Calculated properties

* monoclinic ZrO₂, nitrogen-nitrogen pair (N(O)–N(O)), charge +2, spin 1, on the O site with 3 Zr at a mean 2.09 Å and the O site with 3 Zr at a mean 2.09 Å, about C1 symmetry: DD-PBE0 on HSE06 geometries (remark: such values missed their lab check; the ground state is unsure; not corrected for spin contamination; values under 150 MHz may be the supercell's) zero-field splitting D (spin-spin part only) 17281 MHz, size of the zero-field splitting E (spin-spin part only) 67 MHz
* BN (F4̄3m, cubic), magnesium incorporated on the boron sublattice, defect charge +1, total spin 1, approximate point group C3v: HSE06 (remark: such values missed their lab check; probably depends on the cell's size; not corrected for spin contamination) zero-field splitting D (spin-spin part only) 1631 MHz, size of the zero-field splitting E (spin-spin part only) 0.00 MHz